Computed values

| Formula | Symmetry | System | Method | Distance between O and its closest neighboring atom at the core, charge 0 [Å] | Löwdin charge on O at the dislocation core in charge state 0 [e] | Lowest-energy site to core center distance (q = 0) [Å] | Voronoi excess volume, before segregation, of its most favourable core site at charge 0 [%] |
|---|---|---|---|---|---|---|---|
| cubic silicon | Fd-3m, No. 227 | O interstitial at the perfect 60° dislocation, Burgers vector 1/2⟨110⟩, line along ⟨110⟩, glide plane (111), core structure: glide set, with a 5/7 ring and its core atoms paired along the line, one defect per 15.4 Å of line | r²SCAN | 1.65 | -0.79 | 3.1 | 7.3 |